Ag<sub>2</sub>SiS<sub>3</sub> [#9] by PBEsol+D3 (remark: doubtful) -> hole mass (harmonic mean over directions) 0.831 m_e